rev-vdW-DF2//r2SCAN+rVV10 predicts that the reaction Al* + 3 F* + 3 CH3COOH(g) → Al(CH3COO)3(g) + 3 HF(g) at the added Al atom (originally bonded to 5 F) on defective α-AlF3(01-12) surface with one AlF3 added as an ad-unit (1.92 nm² surface cell) (remark: r2SCAN+rVV10 missed its lab check on which materials etch) has an overall reaction energy, normalized per atom removed of 2.62 eV. rev-vdW-DF2//r2SCAN+rVV10 predicts that the etch reaction CuCl(s) + HNMe2(g) → Cu(NMe2)(g) + HCl(g) of crystalline CuCl [F-43m] (remark: only r2SCAN+rVV10 has a lab check's verdict) has an overall reaction energy, normalized per atom removed of 3.48 eV. RPBE//r2SCAN+rVV10 predicts that the etch reaction NiF2(s) + PMe3(g) → NiF2(PMe3)(g) of crystalline NiF2 [P42/mnm] (remark: only r2SCAN+rVV10 has a lab check's verdict; a structure isn't fully relaxed; another spin state is close in energy) has an overall reaction energy, normalized per atom removed of 0.23 eV. HSE06-D3(BJ)//r2SCAN+rVV10 predicts that the reaction Hf* + 4 F* + 3 H2(g) → Hf vacancy + HfH3F(g) + 3 HF(g) at a top Hf atom (originally bonded to 6 F; already out on the surface, 6.3 Å from its lattice site) on surface-fluorinated monoclinic HfO2(-111) (F coverage: 18.3 atoms/nm²) (on a reconstructed surface, cell area 1.31 nm²) (remark: r2SCAN+rVV10 missed its lab check on which materials etch; the surface has many rebuilt forms, and lower ones may exist; the surface is metastable, as it has a lower form) has an overall reaction energy, normalized per atom removed of 8.85 eV. HSE06-D3(BJ)//r2SCAN+rVV10 predicts that the reaction Y* + 3 CH3COOH(g) → Y vacancy holding 3 H + Y(CH3COO)3(g) at a top Y atom (originally bonded to 5 O) on bare bixbyite Y2O3(111) (1.94 nm² cell) (remark: r2SCAN+rVV10 missed its lab check on which materials etch) has an overall reaction energy, normalized per atom removed of -0.86 eV. ωB97M-V//r2SCAN+rVV10 predicts that the reaction Hf* + 4 Cl* + 3 iPrOH(g) → Hf vacancy + HfCl(OiPr)3(g) + 3 HCl(g) at a top Hf atom (originally bonded to 4 O and 3 Cl) on Cl-terminated (-111) surface of monoclinic HfO2 with 9.2 Cl atoms per nm² (1.31 nm² surface cell) (remark: r2SCAN+rVV10 missed its lab check on which materials etch; includes the strain of a crowded layer; may include a rearrangement of the surface) has an overall reaction energy, normalized per atom removed of 2.20 eV. HSE06-D3(BJ)//r2SCAN+rVV10 gives the reaction Ti* + 4 F* + 3 HCOOH(g) → Ti vacancy + TiF(HCOO)3(g) + 3 HF(g) at a top Ti atom (originally bonded to 4 O and 2 F) on fluorinated anatase TiO2(101) surface bearing 10.3 F per nm² (1.16 nm² surface cell) (remark: r2SCAN+rVV10 missed its lab check on which materials etch) an overall reaction energy, normalized per atom removed of 4.81 eV. ωB97M-V//r2SCAN+rVV10 gives the etch reaction CaF2(s) + H2(g) → CaHF(g) + HF(g) of crystalline CaF2 [Fm-3m] (remark: only r2SCAN+rVV10 has a lab check's verdict) an overall reaction energy, normalized per atom removed of 6.70 eV. ωB97M-V//r2SCAN+rVV10 predicts that the reaction Zr* + 4 F* + 3 HCOOH(g) → ZrF(HCOO)3(g) + 3 HF(g) at the added Zr atom (originally bonded to 6 F) on β-phase ZrF4(100) with a single added ZrF4 unit (1.54 nm² surface cell) (remark: r2SCAN+rVV10 missed its lab check on which materials etch) has an overall reaction energy, normalized per atom removed of 2.50 eV. HSE06-D3(BJ)//r2SCAN+rVV10 gives the reaction Y* + 3 F* + 2 SiBr4(g) → Y vacancy + YFBr2(g) + 2 SiFBr3(g) at a top Y atom (originally bonded to 8 F) on YF3(010) (1.66 nm² cell) (remark: r2SCAN+rVV10 missed its lab check on which materials etch) an overall reaction energy, normalized per atom removed of 4.96 eV. r2SCAN+rVV10 predicts that the etch reaction 1/2 Cu2O(s) + HCl(g) + 2 PMe3(g) → CuCl(PMe3)2(g) + 0.5 H2O(g) of crystalline Cu2O [Pn-3m] has an overall reaction energy, normalized per atom removed of -1.65 eV. RPBE//r2SCAN+rVV10 predicts that the reaction Zr* + 4 F* + 2 PEt3(g) → ZrF4(PEt3)2(g) at the added Zr atom (originally bonded to 6 F) on β-phase ZrF4(100) with a single added ZrF4 unit (1.54 nm² surface cell) (remark: not checked against measurements) has an overall reaction energy, normalized per atom removed of -0.81 eV.